DFT results

| formula | space group | system | functional | conduction band minimum below the vacuum level [eV] |
|---|---|---|---|---|
| (110) SnSiS₃ surface | P2₁/c | terminated by Sn over 3 S, from the bulk band edges | r2SCAN+rVV10 | 3.78 |